Computed values

Pca2₁ HfO2 with Y on 6.25% and Nb on 6.25% of the cation sites, (001)-oriented film, ε = -2% (biaxial), one Hf28Y2Nb2O64 special quasirandom structure, monodomain, x1 along the long cell axis, x3 along P referenced to fluorite; DFT (PBEsol) (remark: not checked against measurements); elastic constant C44: 90 GPa; elastic constant C55: 99 GPa; elastic constant C66: 146 GPa
amorphous In-Zn oxide (In:Zn = 2:1), O atom (bonded to 2 In and 2 Zn at 1.95 to 2.32 Å), defect-free, quenched sample 1; HSE06 on r2SCAN geometries (remark: such values missed their lab check; a learned potential made the glass; the sign means little, as η is near 1); ¹⁷O C_Q: -1.84 MHz
gas-phase electron-impact dissociative ionization e + ZrOF → ZrF⁺ + O + 2e; ωB97M-V//ωB97X-D3(BJ) (remark: not checked against measurements); thermochemical threshold at 0 K: 14.29 eV
amorphous InGaZnO4 of low density (4.75 g/cm³), O atom (bonded to 1 In, 1 Ga and 1 Zn at 1.81 to 2.08 Å), defect-free, quenched sample 1; r2SCAN meta-GGA (remark: such values missed their lab check; a learned potential made the glass); ¹⁷O C_Q: -4.25 MHz; quadrupole asymmetry parameter η: 0.77
SiH2(OH)-Si(SiH3)(GeH3)2 + H2O2 reaction in water (Si-Si bond oxidation, SiGe cluster model), 3 additional explicit water molecules, 1 M etchant, stepwise oxidation; LC-ωPBE-D3(BJ)/SMD//B3LYP-D4 (remark: this method missed its lab check); reactant-complex free energy at 25 °C, referenced to the free reactants: 27.0 kJ mol⁻¹; G(first intermediate, adduct) − G(separated reactants) at 25 °C: 77.9 kJ mol⁻¹; relative free energy at 25 °C of the adduct formed as the second intermediate, with the sum of the isolated reactants set to zero: 42.7 kJ mol⁻¹; Gibbs energy of the third transition state relative to the separated reactants (Si-O forms, Si-Si breaks, O-O breaks and H transfer, 25 °C): 109.8 kJ/mol; Gibbs energy ΔG of the post-reactive complex relative to the reactants at infinite separation (25 °C): -468.8 kJ mol⁻¹
a-In–Ga–Zn–O with cation ratio In:Ga:Zn = 1:3:2, O atom (bonded to 1 In and 3 Zn at 1.94 to 2.17 Å), quenched structure 1, no defects; HSE06 on r2SCAN geometries (remark: such values missed their lab check; a learned potential made the glass); ¹⁷O C_Q: 1.51 MHz
SiH4 adsorbed on bare β-Ga2O3(010), coverage 0.73 per nm², intact; r2SCAN+rVV10 (remark: partly dissociated, with a bond stretched by over 18%; the surface is metastable, as it has a lower form; at best metastable, as a reacted form is lower in r2SCAN+rVV10); shortest Si(adsorbate)-O(surface) bond length: 1.82 angstrom; shortest H(adsorbate)-Ga(surface) bond length: 1.69 angstrom; largest change in silicon-hydrogen bond length on adsorption: 0.291 angstrom
reaction cyclo[CH(SiCl)CHCHCHCH]* → (Cp)* + SiCl* on Si-terminated TaSi2(10-12); harmonic transition-state theory on optB88-vdW//rev-vdW-DF2 (remark: the same calculation in rev-vdW-DF2 missed its lab check on barriers); log10(k1/s⁻¹), forward step, T = 200 °C: 6.8; log10(k1/s⁻¹), forward step, T = 300 °C: 8.1; log10(k1/s⁻¹), forward step, T = 400 °C: 9.0; 300 °C reverse rate constant per site at unit coverages, log10(k/s⁻¹): 6.4
p(2×2) asymmetric-dimer reconstruction of clean Si(100), Cl atom (in Cl2HSi; bonded to Si; one of 2 alike) of reacted SiHCl3 (split into Cl2HSi (on Si) and Cl (on Si)), surface coverage 0.85 nm⁻²; r2SCAN+rVV10 (remark: other products may be lower); bonded Cl–Si distance: 2.06 angstrom; height h above the top non-H atom of the adsorbate-free slab: 2.4 angstrom
aqueous cleavage of the Si-N bond of Si(OH)3-NH2 (a cluster model of silicon nitride) by NH2OH (by its O), with 3 extra explicit water molecules and 1 M etchant, via an associative route; DLPNO-CCSD(T)/CBS//B3LYP-D4 plus ωB97M-V/SMD solvation (remark: this method missed its lab check; in ωB97M-V/SMD it lies below a neighboring minimum, so is no barrier from that side); Gibbs free energy of the second transition state (H transfer) relative to the separated reactants at 25 °C: 24.2 kJ mol⁻¹
Fd-3m germanium host with lead impurities at 3.12% occupancy of the Ge site (1.4×10²¹ cm⁻³), periodic neutral impurities, r2SCAN lattice of the undoped host, spin-orbit coupling neglected, conduction band minimum taken at the L point; LAK on r2SCAN geometries (remark: not checked against measurements); impurity scattering potential for electrons (rms matrix element times cell volume) at q = 1.11 Å⁻¹ and 0.03 eV from the conduction band edge: 5 eV Å³
the gas-phase silylation Al(CH3CH(CH3)O)(CH3)2 + Si2H6 → Al(SiH3)(CH3)2 + SiH3OCH(CH3)2; transition-state theory with Eckart tunneling on PW6B95-D3(BJ)//ωB97X-D3(BJ) (remark: not checked against measurements); log₁₀ of the second-order rate constant (cm³ molecule⁻¹ s⁻¹) in the infinite-pressure limit at 100 °C: -21.1; log₁₀ of the second-order rate constant (cm³ molecule⁻¹ s⁻¹) in the infinite-pressure limit at 200 °C: -20.0; log₁₀ of the second-order rate constant (cm³ molecule⁻¹ s⁻¹) in the infinite-pressure limit at 300 °C: -19.2; log₁₀ of the second-order rate constant (cm³ molecule⁻¹ s⁻¹) in the infinite-pressure limit at 400 °C: -18.7
substitutional F on the O site in amorphous Ga-Zn-O (Ga:Zn = 5:1), Q = +1, fluoride ion, CN = 2, r(Ga–F) = 1.91/1.92 Å; r2SCAN meta-GGA (remark: a learned potential made the glass; a lower form of another sort isn't counted); maximum harmonic wavenumber ν̃_max of the defect atoms, host held fixed: 533 1/cm; QTAIM charge of that F atom: -0.80 e
the second intermediate in the aqueous cleavage of the Si-Ge bond of SiH(GeH3)(SiH3)-GeH3 (a cluster model of SiGe) by F⁻, 3 further explicit waters, etchant at 1 mol/L, associative path; at this point: with the bond broken and a new group on the center; ωB97M-V/SMD//B3LYP-D4; Si–Ge(leaving group) Wiberg bond index: 0.08; intrinsic atomic orbital (IAO) charge on the Si center: 0.68 e; IAO atomic charge on the departing Ge atom: -0.29 e; Wiberg bond order (WBO) of the new silicon–fluorine bond: 0.51
amorphous Si3N4 with 4.3 NH2 and 4.3 NH per nm², carrying the product of N-H* + Mo(NMe2)4 → N-Mo(NMe2)3* + HNMe2, H2 adsorbed, 1.16 nm² cell; ωB97M-V//r2SCAN+rVV10 (remark: not checked against measurements; one patch of a glass that a learned potential made; the reference surface relaxed to a lower form; the slab has a lower form); adsorption energy for molecular (undissociated) adsorption, negative if favorable: 0.05 eV
4H-carborundum (space group P6_3mc), hafnium-on-carbon substitution, 4H polytype, hexagonal C site, charge state +2, Hf relaxed off-center, resembling a vacancy-interstitial pair; r2SCAN + T-matrix (remark: not checked against measurements; the defect's scattering is probably a little low; a weak resonance can come from the cell's size); ν_res for phonon scattering: 3.4 THz
intermediate in the aqueous cleavage of the Si-Si bond of SiH-Si at a corner of a ten-atom cage cut from silicon and capped with H, as on a (111) face (a cluster model of silicon) by HF2⁻, 3 further explicit waters, etchant at 1 mol/L, associative path; at this point: adduct; B3LYP-D4/C-PCM; silicon–silicon separation along the bond to the leaving group: 2.349 angstrom; Si–F distance to the incoming group: 1.905 angstrom; ∠(new bond, bond to LG): 90 °
α-cristobalite SiO2(101) surface with 4.9 Si-H groups per nm², reaction SiMe3(NMe2) → SiMe3* + NMe2* (opening one of the surface's Si-O bonds; SiMe3(NMe2) = (dimethylamino)trimethylsilane), 10 Pa gas pressure, 1.63 nm² cell; transition-state theory on r2SCAN+rVV10 (remark: this method missed its lab check on sticking probabilities; the product can fall back, so it assumes a further step that takes 1 s; with estimated vibrations); log10 of the net rate per site in s⁻¹ at 150 °C, ignoring competing reactions: -26.8; log10 of the net rate per site in s⁻¹ at 250 °C, ignoring competing reactions: -24.7; log10 of the net rate per site in s⁻¹ at 350 °C, ignoring competing reactions: -23.3; log10 of the net rate per site in s⁻¹ at 450 °C, ignoring competing reactions: -22.3
the reaction IrF6* → IrF5* + F* on Al/Ir-terminated IrAl(110); rev-vdW-DF2 (remark: this method puts whole depositions too far uphill; the surface itself rearranges); surface reaction energy ΔE, each adsorbate in its own cell: -2.09 eV
SiBrI3 adsorbed on the Si-terminated (10-11) surface of hexagonal MoSi2; rev-vdW-DF2; Br–Si bond distance in the adsorbate: 2.22 angstrom; longest Si-I bond length in the adsorbate: 2.47 angstrom
the first intermediate in the aqueous cleavage of the Ge-Cl bond of Ge(OH)3-Cl by water, 3 further explicit waters, in pure water, associative path; at this point: adduct; B3LYP-D4/C-PCM; length of the Ge–Cl bond to the leaving group: 2.359 angstrom
gas-phase dissociative electron attachment e⁻ + TeH(NHMe) → TeH + NHMe⁻; B2GP-PLYP-D3(BJ)//ωB97X-D3(BJ) (remark: not checked against measurements); thermochemical threshold at 0 K: 1.50 eV
wurtzite AlN with Zn on 8.33% of the cation sites and Ti on 8.33% of the cation sites, (0001) film at +1% biaxial strain, one quasi-random Al40Zn4Ti4N48 cell; DFT-LDA (remark: the same calculation in r2SCAN+rVV10 missed its lab check); high-frequency relative permittivity ε∞ perpendicular to c: 5.06; high-frequency relative permittivity ε∞ along c: 5.53
scission of surface-bound CCO into surface-bound CO and a carbon adatom on Pt(111); harmonic transition-state theory on RPBE//rev-vdW-DF2; log10(k1/s⁻¹), forward step, T = 200 °C: 3.4; log10(k1/s⁻¹), forward step, T = 300 °C: 5.1; log10(k1/s⁻¹), forward step, T = 400 °C: 6.2; 300 °C reverse rate constant per site at unit coverages, log10(k/s⁻¹): 1.1